{"compound": "orthorhombic Cd₅S₂Te₃", "space_group": "Imm2", "system": "(100) face, 4.4-Å-thick slab", "method": "r2SCAN", "E_vac − E_VBM [eV]": 5.88}
{"compound": "scheelite LuNbO₄", "system": "(001) face, 10.7-Å-thick slab", "method": "HSE06", "E_vac − E_VBM [eV]": 8.42}